DFT results

PET-OMat-S (machine-learned potential) run on orthorhombic Mg₂Y₃Au₃Zn (Amm2) finished: average volume per atom = 22.3 Å^3/atom
LDA run on cubic Ta₃Ni (Pm3̄n), Co-for-Ni substitution (Co_Ni), on 1 of 8 sublattice sites finished: density of states within about 0.4 eV of the Fermi energy = 0.989 states/eV per atom